monoclinic AgCsH4N2 (space group Pm) by PET-OMAD-S (machine-learned potential) -> formation energy per atom -0.11 eV atom⁻¹
tetragonal SnMnSr (space group P4/nmm) by TASK (remark: not the ground state) -> magnetic moment 1.61 Bohr magnetons per atom
monoclinic Zn2HgCdTe2Se2 (space group P2) by Stillinger-Weber (force field) -> Hill-averaged shear modulus G_H 24.77 GPa, Young's modulus E in the Hill approximation 65.14 GPa, frequency of the highest optical mode at Γ in the computed cell 295.1 cm⁻¹, enthalpy of mixing ΔH_mix from the P-42m end members CdHgZn2Se4 and CdHgZn2Te4 12.82 meV atom⁻¹, Poisson's ratio (Voigt–Reuss–Hill average) 0.315, longitudinal sound speed in the polycrystalline material 3.803 km/s
Ag2CdSiTe4 (space group I-42m) by r2SCAN -> lowest zone-center optical phonon frequency (negative if imaginary) 28.49 cm⁻¹, mean κ_lat (T = 300 K) 1.105 W/m-K, phonon thermal conductivity perpendicular to the c-axis at room temperature 1.155 W/m-K, κ_ph ∥ c at room temperature 1.006 W/m-K, average lattice thermal conductivity of the isotopically pure crystal at room temperature 1.121 W/m-K
CaIrSn (space group P4/nmm), at 3 GPa by PET-OMAD-S (machine-learned potential) -> lowest zone-center optical phonon frequency (negative if imaginary) 86.92 cm⁻¹
tetragonal Cu3Ti5 (space group P4/mmm) by r2SCAN -> calculated band gap E_g 0.00 eV
L21 AlCu2Ti, -1.5% uniaxial strain along [110] by SCAN -> average DOS within approximately ±0.2 eV of the Fermi level 0.395 states/eV per atom, mean carrier speed at the Fermi energy 5.347 10⁵ m/s
tetragonal Mg3HgO4 (space group P-4m2) by optB88-vdW -> cell volume per atom 13.7 Å³ per atom
In2Ga2As2PSb (space group Cmm2) by r2SCAN -> frequency of the highest optical mode at Γ in the computed cell 306.9 cm⁻¹, enthalpy of mixing ΔH_mix from the Cmm2 end members In2Ga2P3Sb and In2Ga2As3Sb 2.432 meV atom⁻¹
orthorhombic Pd5Mn (space group Cmmm) by LDA -> average DOS within approximately ±0.2 eV of the Fermi level 1.246 states/eV per atom, spin polarisation near the Fermi level 15.65 %, maximum atom-resolved spin moment 3.769 μ_B
trigonal As2Se3 (space group P-3m1), +2.4% biaxial strain in the (0001) plane, other dimensions held by B1WC -> calculated band gap E_g 0.86 eV; vs expt.: unstrained As2Se3 (amorphous): optical gap = 1.76 eV (300 K, liquid quenched)
Sc3YAl2N6 (space group P-3m1) by PET-OMAD-S (machine-learned potential) -> elastic tensor component C44 125.9 GPa, Poisson's ratio (Voigt–Reuss–Hill average) 0.241, longitudinal sound speed in the polycrystalline material 8.929 km/s, polycrystalline shear wave velocity 5.216 km/s, θ_D^el 781.6 K
hcp Fe by r2SCAN -> average DOS within approximately ±0.2 eV of the Fermi level 1.146 states/eV per atom, mean carrier speed at the Fermi energy 3.840 10⁵ m/s
orthorhombic AlTi5 (space group Cmmm) by r2SCAN -> cell volume per atom 16.8 Å³ per atom
orthorhombic Cu2Si (space group Immm) by rVV10 -> formation energy per atom 0.08 eV atom⁻¹
monoclinic AlLaPAs (space group Cm) by PET-OMat-S (machine-learned potential) -> B_0 56 GPa
hexagonal ZrSeTe (space group P63mc) by HSE06+D3(BJ) -> cell volume per atom 26.5 Å³ per atom
tetragonal TiPS (space group P4/nmm) by HSE06 -> average DOS within approximately ±0.2 eV of the Fermi level 0.334 states/eV per atom
cubic Ni4PdMn (space group F-43m) by mBEEF -> magnetic moment 1.12 Bohr magnetons per atom
rhombohedral ZnSiO3 (space group R3c) by TASK -> hole effective mass m_h* harmonically averaged over directions 1.892 m_0
α-VSr2O4 (space group I4/mmm), +1.6% biaxial strain in the (100) plane by r2SCAN -> lowest zone-center optical phonon frequency (negative if imaginary) 120.7 cm⁻¹
orthorhombic Pb3Mo2Sb (space group Fmm2) by AM05 (remark: doubtful: it includes the strain energy of another functional's geometry) -> formation energy per atom 0.29 eV atom⁻¹
La2CrMoO8 (space group C2) by PBEsol+U -> magnetic moment 0.17 Bohr magnetons per atom
orthorhombic Al5TaTi2 (space group Pmmm) by vdW-DF-cx -> calculated band gap E_g 0.00 eV
pyrite-type PtN2 by HISS+SOC -> calculated minimum direct band gap 3.762 eV
orthorhombic Mo2TiNb (space group Imm2), on the lattice of NbWMo2 by HSE06 -> average DOS within approximately ±0.2 eV of the Fermi level 0.681 states/eV per atom, mean carrier speed at the Fermi energy 4.844 10⁵ m/s
cubic NiAuSb (space group F-43m) by LDA -> formation energy per atom -0.10 eV atom⁻¹
tetragonal HgMgSe2 (space group I-42d), -2% uniaxial strain along [001] by LDA -> cell volume per atom 26.9 Å³ per atom
Ga2Al3N3P2 (space group R3m) by r²SCAN+SOC -> average DOS within approximately ±0.2 eV of the Fermi level 0.052 states/eV per atom
tetragonal GaFrO2 (space group I-42d), -3.6% biaxial strain in the (001) plane, other dimensions held by PBEsol -> strain energy 28.70 meV atom⁻¹, average of the two in-plane principal stresses (tension taken as positive) -7.747 GPa
orthorhombic NiCoW2 (space group Pmm2) by SevenNet-l3i5 (machine-learned potential) -> cell volume per atom 13.3 Å³ per atom
tetragonal ZnAuAl2Ba (space group I4mm) by MS-B86bl -> average DOS within approximately ±0.2 eV of the Fermi level 0.509 states/eV per atom